Simulation summary

| formula | case | theory | remark | result |
|---|---|---|---|---|
| clean Cu(111) | reaction Mo(cht)(CO)3 → C10H7MoO3* + H* (by C-H scission; Mo(cht)(CO)3 = tricarbonyl(cycloheptatriene)molybdenum), 0.88 nm² surface unit cell | r2SCAN+rVV10 | crowded by its periodic images | d_TS(C–H) of the bond cleaved in the reaction 1.56 Å; minimum possible magnitude of the transition state's imaginary frequency 980 cm^-1; zero-point correction to the activation energy measured from the separated reactants -0.28 eV |
| bare W(110) | reaction SiMe3(OMe) → C4H11OSi* + H* (by C-H scission; SiMe3(OMe) = methoxytrimethylsilane), 1.13 nm² cell | r2SCAN+rVV10 | - | d_TS(C–H) of the bond cleaved in the reaction 1.42 Å; minimum possible magnitude of the transition state's imaginary frequency 982 cm^-1; zero-point correction to the activation energy measured from the separated reactants -0.13 eV |
| clean Mo(110) | reaction OMe* → H2C=O* + H* (ligand's decomposition on a metal; following MeOH → OMe* + H), surface cell area 1.12 nm² | r2SCAN+rVV10 | - | TS bond length of the C–H bond that is cleaved 1.55 Å; lower bound on the imaginary mode frequency at the first-order saddle point 1015 cm^-1 |
| bare Ru(0001) | reaction IiPr → C9H15N2* + H* (by C-H scission; IiPr = 1,3-diisopropylimidazol-2-ylidene), 1.01 nm² cell | r2SCAN+rVV10 | crowded by its periodic images | d_TS(C–H) of the bond cleaved in the reaction 1.54 Å; minimum possible magnitude of the transition state's imaginary frequency 1042 cm^-1; zero-point correction to the activation energy measured from the separated reactants -0.27 eV |
| bare TiN(100) surface | reaction AlMe3 → C3H8Al* + H* (by C-H scission, on the surface's metal atoms; AlMe3 = trimethylaluminium), 1.16 nm² surface unit cell | r2SCAN+rVV10 | - | d_TS(C–H) of the bond cleaved in the reaction 1.80 Å; minimum possible magnitude of the transition state's imaginary frequency 809 cm^-1; zero-point correction to the activation energy measured from the separated reactants -0.09 eV |
| H-covered GaN(0001) | reaction In(CH3)3(g) + H* → In(CH3)2* + CH4(g) (exchange with a surface group; the molecule's C atom bonds to the surface group's H atom, and the rest of the molecule stays on the surface) at a surface Ga atom, H on three top atoms in four, 1.05 nm² cell | r2SCAN+rVV10 | other bonds change too | d(C–H) at the TS (bond formed) 1.37 Å; TS bond length of the In–C bond that is cleaved 2.42 Å; TS bond length of the Ga–H bond that is cleaved 2.01 Å; lower bound on the imaginary mode frequency at the first-order saddle point 1082 cm^-1 |